Computed values

We ran DFT (PBE) on Sn3SiS8 (Immm) and found that its theoretical density is 3.881 g/cm^3, its mean distance to the closest neighbouring atom is 2.418 Å, its lattice parameter a is 7.336 Å, its unit-cell parameter b is 8.642 Å and its length of lattice vector c is 8.646 Å.
We ran HSE06@PBE on a free-standing 2D crystal of CaH2O2 (-1.5% biaxial strain in its plane) and found that its calculated E_g is 5.37 eV.
As measured, BaSe (NaCl type, Fm-3m) at ambient pressure has a smallest direct gap of 3.66 eV (single crystal, 2 K, direct gap at X point). We ran GW (G0W0@LDA) on rock salt BaSe (No. 225) (at 0.5 GPa) and found that its calculated direct gap E_g,dir is 3.253 eV.
We ran DFT (PBEsol) on Ag7InO4 (No. 12) (+0.75% biaxial strain in the (001) plane) and found that its lattice parameter a is 7.326 Å, its unit-cell parameter b is 6.301 Å, its length of lattice vector c is 9.470 Å, its theoretical density is 7.305 g/cm^3, its mean distance to the closest neighbouring atom is 2.080 Å and its shortest center-to-vertex distance in the O coordination polyhedron is 2.056 Å.
When ZnAg (No. 166) is calculated with r2SCAN meta-GGA (remark: doubtful: it includes the strain energy of another functional's geometry), the total energy with respect to the CsCl structure type is 19.90 meV/atom.
When HgCd7S6Se2 (Cm) is calculated with DFT-LDA, the electron effective mass m* is 0.06 mₑ.
We ran DFT (PBE) on L11 NiCu (R-3m) (at 1.5 GPa) (remark: without LO-TO splitting) and found that its highest optical phonon frequency at Γ is 274 1/cm.
We ran DFT (PBEsol) on PtMn2Fe (No. 47) (on the lattice of FePd2Pt) and found that its magnetic moment per atom is 2.46 μ_B/atom.
We ran DFT (PBEsol) on In4PSb3 (P-4m2) (on the lattice of In4AsSb3) and found that its wavenumber of the lowest-lying optical phonon at the Brillouin zone centre (negative if imaginary) is 37.89 1/cm.
We ran DFT (PBEsol) on Pb4S3Se (R-3m) and found that its calculated E_g is 0.19 eV.
We ran DFT (PBEsol) on B4N3P (No. 156) (remark: doubtful: it includes the strain energy of another functional's geometry) and found that its formation enthalpy is -0.76 eV atom⁻¹.
We ran r²SCAN+rVV10 on FeTa2Sc (No. 123) and found that its magnetic moment per atom is 0.33 μ_B/atom.